Simulation summary

Formula; Case; Functional; Remark; Mean ICOHP of the intact O–Mg back bonds before modification, for surface O bonded to 1 H of the added atoms [eV]; Post-modification mean ICOHP of surviving back bonds to Mg at surface O bonded to 1 added H [eV]
hydroxylated MgO(111), with 13.1 bridging OH per nm², after adsorbing 2.2 HCl per nm²; 0.92 nm² cell; r2SCAN+rVV10; from a provisional projection; -1.52; -0.82